First-principles data

ZnMg3SeS3 (Pmm2, No. 25) | PBEsol | V/N 22.5 A^3/atom
Ba2Sr2Ca4Si3Ge (I4mm, No. 107) | LDA | V/N 30.3 A^3/atom
K2BeGeTe4 (I-4, No. 82) | r2SCAN | V/N 33.9 A^3/atom
BaSrZn4 (P6/mmm) | r2SCAN | V/N 26.5 A^3/atom